compound	space group	case	theory	remark	net magnetic moment [μB per atom]	measured
NiMoO4	Cmcm	spins up-up-down-down	hybrid DFT (HSE06)	-	0.00	-
UNi2B2C	I4/mmm	+0.75% uniaxial strain along [110]	DFT (r2SCAN)	-	0.02	-
W3VCrN5	R3m	-	hybrid DFT (HSE06)	not the ground state	0.49	-
tetragonal ordered Hf₀.₈Zr₀.₂Mn	P4/mmm	↑↓↑↓ spin stacking of (100) planes	DFT-PBEsol	doubtful	0.00	-
tetragonal Fe₄PdPtB₄	P4/m	ferromagnetic	HISS	-	1.16	-
tetragonal Co₄Pt₅Cd	P4/mmm	keeping the Co₄Pt₅Zn lattice	DFT (LDA)	-	0.84	-
Fe3CoMnNi	P4mm	-0.8% biaxial strain in the (001) plane	optB86b-vdW	-	1.78	-
tetragonal Au₅Mn₂Sb	I4/mmm	-	hybrid DFT (HSE06)	-	0.00	-
orthorhombic FeIr₃Ni₂	Cmmm	keeping the FeCo₃Ni₂ lattice	DFT-PBEsol	-	0.30	-
monoclinic C₁₄H₂₄N₂NiO₁₅P₄	C2/c	under biaxial strain of +2% in the (001) plane	rVV10	-	0.03	-
tetragonal Cr₃PtN	P4̄m2	-	PBEsol+SOC	-	0.00	-
cubic Mn₃Sn	Pm3̄n	-	hybrid DFT (HSE06)	not the ground state	3.15	-
orthorhombic LaYMn₄Si₄	Cmmm	-	optB88-vdW	-	0.71	-
rhombohedral La₂CoCrO₆	R3̄	-	hybrid DFT (HSE06)	-	0.30	-
orthorhombic Co₆CuAg	Pmm2	7.5 GPa	DFT (r2SCAN)	-	1.40	-
cubic FePt	Pm3̄m	-	SCAN	not the ground state	1.81	FePt (L1_0, P4/mmm): saturation moment per atom 1.7 μB (approximate value, magnetometry)
trigonal CoP₂O₆	P3̄1m	-	optPBE-vdW	not the ground state	0.33	-
monoclinic OsTe₂Br₁₂	C2/m	-	rVV10	-	0.13	-
Nd2InGa	P4/mmm	on the lattice of La2InGa	DFT (r2SCAN)	-	1.94	-
tetragonal Ca₄Mn₄P₄CN₃	I4mm	-	DFT (r2SCAN)	-	0.37	-
rhombohedral Fe₆Co	R3̄m	-	HSEsol	-	2.62	-
tetragonal Ir₁₂Co₂Ni	I4/m	under biaxial strain of +1.6% in the (001) plane	DFT (r2SCAN)	-	0.41	-
tetragonal FeNi₅Al	P4/mmm	-	rev-vdW-DF2	not the ground state	0.00	-
tetragonal W₂VO₆	P4₂/mnm	-	DFT (LDA)	-	0.19	-
monoclinic HfNbCrN₃	C2	-	DFT (r2SCAN)	-	0.40	-
Na2Fe2OSe2	I4/mmm	spins up-down-up-down	BLYP	-	0.00	-
Lu4Sc2IrO12	P1	-	DFT (r2SCAN)	-	0.16	-
MgV3N	Pm-3m	-	DFT-PBEsol	-	0.05	-
tetragonal CrPt₉Au₂	P4/mmm	-	HISS	-	0.53	-
VFeCoGa	P4/nmm	-	DFT-PBEsol	-	0.24	-
YNi2TaO6	R3	-	TASK	-	0.00	-
hexagonal MnSe	P6₃mc	-	TPSSh	not the ground state	2.50	-